An O atom (neighbours Ga at 1.86 Å (which has 4 O), In at 2.06 Å (5 O), In at 2.15 Å (5 O)) in amorphous multicomponent oxide with In, Ga and Zn cations in a mole ratio of 1:4:1 (defect-free, quenched sample 1) was studied in DFT (r2SCAN) (remark: not checked against measurements; a learned potential made the glass), where its O 1s binding energy shift in the initial-state approximation, relative to the O mean in the pristine film equals 0.12 eV. Within r2SCAN-D4//ωB97X-D3(BJ), gaseous C(OH) (name: hydroxocarbon) (remark: not checked against measurements) is found to have a VIE of 8.83 eV and a first adiabatic ionization energy of 8.24 eV. A Zn atom (bonded to 4 O at 1.89 to 2.19 Å) in amorphous multicomponent oxide with In, Ga and Zn cations in a mole ratio of 4:2:3 (defect-free, quenched sample 1) was studied in DFT (r2SCAN) (remark: such values missed their lab check; a learned potential made the glass), where its QCC C_Q for Zn-67 equals -26.2 MHz and its asymmetry parameter of the nuclear quadrupole interaction equals 0.53. Within RPBE//rev-vdW-DF2, layer of H adatoms on the (100) surface of TiN with mixed N-Ti termination (1.07 nm² cell) (remark: not checked against measurements; at best metastable in rev-vdW-DF2) is found to have an E_f per adsorbate at 13.0 nm⁻² (average, referenced to H2(g)) of 0.55 eV, an E_f per adsorbate at 20.5 nm⁻² (average, referenced to H2(g)) of 0.64 eV and an E_f per adsorbate at 22.4 nm⁻² (average, referenced to H2(g)) of 0.65 eV. the reaction Rh(cyclo[CH2CHCHCHCHCH])(MeCp)* → Rh(MeCp)* + cyclo[CH2CHCHCHCHCH]* on Rh(111) was studied in r2SCAN+rVV10//rev-vdW-DF2 (remark: the same calculation in rev-vdW-DF2 missed its lab check; the barrier may be too low, as DFT didn't follow the whole path; the barrier may be far too high, as the path may not begin at the reactant's lowest pose; the slab's lower magnetic state isn't used), where its activation energy (Ea) relative to the adsorbed reactant state equals 0.67 eV. the H + Ga system (two neutral atoms in free space) (lowest electronic state found, spin-unrestricted) was studied in scalar-relativistic LDA (remark: unlike r2SCAN's), where its number of excess majority-spin electrons at a distance of 0.6 Å equals 0.00. An O atom (bonded to 1 In, 1 Ga and 1 Zn; 3.67 Å from the defect) at an O vacancy (charge 0; the missing O was bonded to 2 In and 1 Ga; nearest metals In at 1.5 Å, In at 1.6 Å, Ga at 2.9 Å, Ga at 3.1 Å and In at 3.4 Å) in amorphous multicomponent oxide with In, Ga and Zn cations in a mole ratio of 3:1:2 was studied in DFT (r2SCAN) (remark: such values missed their lab check; a learned potential made the glass; it may ionize in a larger cell; includes a lasting rearrangement of the glass), where its oxygen-17 quadrupolar coupling C_Q equals 4.77 MHz and its asymmetry parameter of the nuclear quadrupole interaction equals 0.23. Within rev-vdW-DF2, C6H6 on Co(0001) (remark: this method missed its lab check on binding energies) is found to have a harmonic Gibbs free energy of adsorption at 10 Pa and 200 °C of -0.49 eV, a harmonic Gibbs free energy of adsorption at 10 Pa and 300 °C of -0.24 eV and a harmonic Gibbs free energy of adsorption at 10 Pa and 400 °C of 0.00 eV. The reaction Mo(NtBu)2(NMe2)2 → Mo(NtBu)2(NMe2)* + NMe2* (Mo(NtBu)2(NMe2)2 = bis(tert-butylimido)bis(dimethylamido)molybdenum) on bare Cu(111) (1.48 nm² cell) was studied in RPBE//r2SCAN+rVV10 (remark: r2SCAN+rVV10 missed its lab check on barriers), where its reaction barrier from the adsorbed state equals 0.75 eV and its transition-state energy referenced to the reactants at infinite separation equals 2.69 eV. germanium (Fd-3m) (in compression along [111], other stresses relaxed) was studied in DFT (r2SCAN), where its lateral strain in the [1-10] direction at 12% axial compression equals 2.9 %, its lateral strain in the [1-10] direction at 14% axial compression equals 3.7 %, its lateral strain in the [1-10] direction at 16% axial compression equals 4.4 %, its lateral strain in the [1-10] direction at 17.4% axial compression equals 5.0 %, its lateral strain in the [1-10] direction at 18% axial compression equals 5.3 % and its lateral strain in the [1-10] direction at 19% axial compression equals 5.9 %. Within HSE06 on r2SCAN geometries, an O atom (bonded to 2 In and 2 Zn; 3.08 Å from the defect) at interstitial H (charge +1; as a hydroxyl; nearest metals Zn at 2.4 Å, Zn at 2.6 Å, In at 2.7 Å, In at 2.9 Å and Zn at 3.0 Å) in amorphous multicomponent oxide with In, Ga and Zn cations in a mole ratio of 5:1:6 (remark: such values missed their lab check; a learned potential made the glass) is found to have an oxygen-17 quadrupolar coupling C_Q of -0.37 MHz. An O atom (bonded to 1 In, 1 Ga and 2 Zn; 3.16 Å from the defect) at an O vacancy (charge 0; the missing O was bonded to 1 In, 2 Ga and 1 Zn; nearest metals Ga at 1.6 Å, In at 1.6 Å, Zn at 1.9 Å, Ga at 3.2 Å and Ga at 3.2 Å) in amorphous multicomponent oxide with In, Ga and Zn cations in a mole ratio of 1:2:1 was studied in DFT (r2SCAN) (remark: not checked against measurements; a learned potential made the glass; includes a lasting rearrangement of the glass; with the core hole its sign may differ), where its O 1s binding energy shift in the initial-state approximation, relative to the O mean in the pristine film equals -0.13 eV and its initial-state O 1s core-level shift (CLS) from the same atom's binding energy in the pristine structure equals 0.15 eV. Within DFT (LDA), perovskite-phase PbZrO3 (stress-free, space group R3c, pseudocubic axes a ≤ b ≤ c) (remark: not checked against measurements; the cell is polar, so this may be a frozen ferroelectric's response) is found to have an ionic polarization P_ion (nominal charges) of 41.4 μC cm⁻². polar o-HfO2 with 6.25% of the cations replaced by Sc and 1.56% of the O sites left vacant as compensation (stress-free, one quasi-random Hf30Sc2O63 cell, uniform polarization reversal with the polar and spacer layers swapping roles) was studied in r2SCAN+rVV10 (remark: not checked against measurements), where its E_reversed − E_initial (dopants fixed in place) equals 12.2 meV per formula unit and its half the switched polarization along c equals 50.7 μC cm⁻². the gas-phase reaction RhI2 → RhI + I was studied in ωB97M-V//PBE0-D3(BJ) (remark: not checked against measurements; a ground state's spin is unsure; spin-orbit coupling is treated only roughly), where its enthalpy of bond dissociation at 298 K equals 163.4 kJ/mol, its free energy change ΔG for the reaction at 298 K, 1 bar equals 128 kJ/mol, its free energy change ΔG for the reaction at 500 K, 1 bar equals 101 kJ/mol and its free energy change ΔG for the reaction at 700 K, 1 bar equals 74 kJ/mol. Within LAK on r2SCAN geometries, a Ga atom (bonded to 4 O; 3.26 Å from the defect) at interstitial H (charge -1; as H on metal; nearest metals Zn at 1.8 Å, In at 1.9 Å, Zn at 2.9 Å, Ga at 3.0 Å and Zn at 3.2 Å) in amorphous multicomponent oxide with In, Ga and Zn cations in a mole ratio of 1:1:2 (remark: such values missed their lab check; a learned potential made the glass; usually not the lowest form at this charge) is found to have a ⁷¹Ga quadrupole coupling constant (C_Q) of 11.3 MHz. Within ωB97M-V/SMD//B3LYP-D4, In–O scission in In2O3 by NH2OH(aq) (attacking atom: O, cluster model: In(OH)2(H2O)-OIn(OH)2(H2O)) (3 further explicit waters, etchant at 1 mol/L, a path on which the metal first binds the new group) (remark: this method missed its lab check; the metal has fewer neighbors than in many solids, so may react far more easily than its film; the metal may hold too few waters; ωB97M-V's barriers on metals are below measured ones; forms with a further bridge, which can be much lower, were left out) is found to have a maximum Gibbs energy rise from the reactants or any on- or off-path minimum to a later transition state at 25 °C of 49.3 kJ/mol and a base-10 logarithm of the per-bond Eyring rate in s⁻¹ at 25 °C and an etchant concentration of 1 mol L⁻¹ of 4.2. rutile TiO2 with 2 Sc for Ti and 1 O vacancy in 8 formula units (lowest arrangement found, (110) film clamped to the lattice of RuO2, space group Imm2, the ideal rutile cell's axes a ≤ b, single domain at 0 K and fixed strain) was studied in r2SCAN+rVV10 with PBEsol's Born charges and ε∞ (remark: this method missed its lab check; for one orientation of the dopants; undoped rutile TiO2 comes out much too soft), where its mean static dielectric constant ε0 equals 32.0, its out-of-plane ε(0) equals 17.9, its static k-value in the a direction equals 26.5, its static εr along b equals 26.5 and its static dielectric constant along c equals 43.1. Within transition-state theory on r2SCAN+rVV10, the reaction O-H* + MoOCl4 → O-MoOCl3* + HCl (first ligand exchange) on silanol-terminated SiO2(101) in the α-cristobalite structure, αOH = 4.9 OH/nm² (single silanols only) (1.63 nm² cell) (remark: this method missed its lab check on barriers; the products lie above the transition state) is found to have a log₁₀ of the rate of crossing the barrier from the gas, per free site, in s⁻¹, at p = 1 Torr and T = 300 °C of 4.0, a log₁₀ of the rate of crossing the barrier from the gas, per free site, in s⁻¹, at p = 1 Torr and T = 400 °C of 3.6, a log10 of the surface reaction rate constant in s⁻¹, starting from the adsorbed state, at 100 °C of 6.7, a log10 of the surface reaction rate constant in s⁻¹, starting from the adsorbed state, at 200 °C of 8.1, a log10 of the surface reaction rate constant in s⁻¹, starting from the adsorbed state, at 300 °C of 8.9 and a log10 of the surface reaction rate constant in s⁻¹, starting from the adsorbed state, at 400 °C of 9.6. The reaction Si-CH3 + NH3 → Si-NH2 + CH4 of one molecule with one Si-CH3 bond in porous organosilicate glass (SiCOH) with two methyl groups to three Si (modelled as Si27C18O45H54) (at one 1.84 Å bond picked as typical, with the attacked Si bonded to 3 O and 1 C, and the leaving C to 3 H and 1 Si at angles of 109°, 111° and 112° to the bond) was studied in transition-state theory on r2SCAN+rVV10 (remark: not checked against measurements; the glass is a bond-switching model; no tunnelling or back reaction), where its log10 prefactor (s⁻¹, incl. ZPE term, 25 °C) equals 12.8, its log10 of the rate constant in s⁻¹ from the pre-reaction complex at 400 °C equals -7.8, its log10(r/s⁻¹) for the per-bond rate r at 400 °C and an equilibrium gas pressure of 1 bar equals -10.7, its log10 prefactor (s⁻¹, incl. ZPE term, 400 °C) equals 11.7, its log10 of the rate constant in s⁻¹ from the pre-reaction complex at 900 °C equals 0.2 and its log10(r/s⁻¹) for the per-bond rate r at 900 °C and an equilibrium gas pressure of 1 bar equals -3.5. Within r2SCAN+rVV10, a single Mn adatom on Si(100)-(2×1), with one Cl on each dimer atom (remark: this method missed its lab check on metal adatoms; one such structure, met by chance) is found to have an E_ads (free-atom reference) after it has entered or rearranged the surface of -2.831 eV. L21 Ni2NbSn (r2SCAN structure) was studied in r2SCAN+SOC (remark: the lattice has imaginary phonons at 295 K in one or more functionals), where its ballistic conductance per unit area across the (001) plane equals 0.615 ×10¹⁵ S/m², its ballistic conductance per unit area across the (110) plane equals 0.624 ×10¹⁵ S/m² and its ballistic conductance per unit area across the (111) plane equals 0.653 ×10¹⁵ S/m². The B_Ga defect in gallium mononitride (charge +1, spin 1/2, about C3v symmetry, nucleus: Ga with 4 N at 1.93 to 1.94 Å, 1.93 Å from the atom with the most spin, mean of 3 alike) was studied in DD-PBE0 on HSE06 geometries, where its ⁶⁹Ga quadrupolar coupling constant CQ equals 12.5 MHz and its site spin magnetisation (Voronoi-cell integration) equals -0.004 electrons. Within hybrid DFT (HSE06), one N atom replacing one O atom in amorphous In-Ga-Zn oxide (In:Ga:Zn atomic ratio 2:1:3) (at an O site originally bonded to Zn at 1.98 Å, Zn at 2.08 Å, In at 2.17 Å, In at 2.22 Å) (remark: a learned potential made the glass; not checked against measurements, and a related check on crystals missed; one site in one model) is found to have a reaction energy for filling the oxygen vacancy with ½N2 (charge state 0 → -1, Fermi level at the CBM, negative if favorable) of 0.30 eV and a reaction energy for filling the oxygen vacancy with ½N2 (charge state +2 → -1, Fermi level at the CBM, negative if favorable) of 0.62 eV.